Task: estimate the RPBE on r2SCAN geometries result for Mo_i diffusion in HfB2 (hafnium diboride) (space group P6/mmm) (remark: not checked against measurements; may not be converged with the cell's size; a lower path may be missing).
Answer: solution energy at the highest saddle point, relative to bulk Mo 14.62 eV

Q: What does RPBE on r2SCAN geometries give for Be_i diffusion in Ta (tantalum) (space group P42/mnm) (remark: not checked against measurements)?
A: The solution energy at the highest saddle point, relative to bulk Be is 2.21 eV.

Task: estimate the optB86b-vdW on r2SCAN geometries result for Au migration by the interstitial mechanism in TaN (space group P-62m) (remark: not checked against measurements; may not be converged with the cell's size).
Answer: solution energy at the highest saddle point, relative to bulk Au 12.37 eV

Task: estimate the r2SCAN result for Os_i diffusion in TiB2 (titanium diboride) (space group P6/mmm) (remark: not checked against measurements; may not be converged with the cell's size).
Answer: solution energy at the highest saddle point, relative to bulk Os 12.85 eV